gaseous TiI4, name: titanium tetraiodide; ωB97M-V without VV10//ωB97X-D3(BJ) (remark: not checked against measurements); mean static electronic polarizability: 27.1 Å³
gaseous BMe2(OSiH3), name: dimethyl(siloxy)borane; ωB97M-V without VV10//ωB97X-D3(BJ) (remark: not checked against measurements); mean static electronic polarizability: 10.4 Å³
gaseous TeBr4, name: tellurium tetrabromide; ωB97M-V without VV10//ωB97X-D3(BJ) (remark: not checked against measurements); mean static electronic polarizability: 21.1 Å³
gaseous IBr, name: iodine monobromide; ωB97M-V without VV10//ωB97X-D3(BJ) (remark: not checked against measurements); mean static electronic polarizability: 8.47 Å³
gaseous SiMe2Cl, name: chlorodimethylsilicon; ωB97M-V without VV10//ωB97X-D3(BJ) (remark: not checked against measurements); mean static electronic polarizability: 10.6 Å³
gaseous GeMe(CF3), name: methyl(trifluoromethyl)germanium; ωB97M-V without VV10//ωB97X-D3(BJ) (remark: not checked against measurements); mean static electronic polarizability: 9.17 Å³
gaseous NbO(OH)3, name: trihydroxooxoniobium; ωB97M-V without VV10//ωB97X-D3(BJ) (remark: not checked against measurements); mean static electronic polarizability: 8.06 Å³
gaseous InF(NH2)2, name: diamidofluoroindium; ωB97M-V without VV10//ωB97X-D3(BJ) (remark: not checked against measurements); mean static electronic polarizability: 7.79 Å³
gaseous RuH2F2, name: difluorodihydridoruthenium; ωB97M-V without VV10//ωB97X-D3(BJ) (remark: not checked against measurements); mean static electronic polarizability: 5.61 Å³
gaseous Ir(dmae), name: (2-dimethylaminoethoxo)iridium; ωB97M-V without VV10//ωB97X-D3(BJ) (remark: not checked against measurements); mean static electronic polarizability: 16.3 Å³
gaseous Ru(acac)3, name: tris(acetylacetonato)ruthenium; ωB97M-V without VV10//ωB97X-D3(BJ) (remark: not checked against measurements); mean static electronic polarizability: 37.7 Å³
gaseous B(vinyl)2, name: divinylboron; ωB97M-V without VV10//ωB97X-D3(BJ) (remark: not checked against measurements); mean static electronic polarizability: 13.4 Å³
gaseous BO2, name: boron dioxide; ωB97M-V without VV10//ωB97X-D3(BJ) (remark: not checked against measurements); mean static electronic polarizability: 4.34 Å³
gaseous IrHF2, name: difluorohydridoiridium; ωB97M-V without VV10//ωB97X-D3(BJ) (remark: not checked against measurements); mean static electronic polarizability: 5.62 Å³
gaseous RhClBr, name: bromochlororhodium; ωB97M-V without VV10//ωB97X-D3(BJ) (remark: not checked against measurements); mean static electronic polarizability: 11.5 Å³
gaseous GeCl3(OMe), name: trichloro(methoxy)germane; ωB97M-V without VV10//ωB97X-D3(BJ) (remark: not checked against measurements); mean static electronic polarizability: 12.8 Å³